Simulation summary

| Compound | Symmetry | Functional | Bulk elastic modulus [GPa] |
|---|---|---|---|
| HgZn2Se2Te | P3m1 | Stillinger-Weber (force field) | 62 |